{"compound": "antimony-doped CdTe (F-43m) with a dopant concentration of 9.0×10²⁰ atoms/cm³ (6.25% of the tellurium replaced)", "system": "periodic impurity array (q = 0), undoped r2SCAN+rVV10 latt. params., w/o SOC", "method": "HSE06 on r2SCAN geometries", "remark": "not checked against measurements", "mean energy of the lowest Sb p level in the valence band (above the valence band edge) [eV]": -0.600, "bottom of the lowest Sb p level in the valence band (above the valence band edge) [eV]": -0.600, "top of the lowest Sb p level in the valence band (above the valence band edge) [eV]": -0.600, "filling of the lowest Sb p level in the valence band [%]": 100, "share on Sb of the lowest Sb p level in the valence band [%]": 35}